{"compound": "ordered CdAs₀.₇₅P₁.₂₅", "space_group": "P2", "method": "AM05", "mixing energy relative to CdAs₂ and CdP₂ in the I4122 structure [meV/atom]": 18.97}
{"compound": "ordered CdAs₁.₂₅P₀.₇₅", "space_group": "P2", "method": "AM05", "mixing energy relative to CdAs₂ and CdP₂ in the I4122 structure [meV/atom]": 18.94}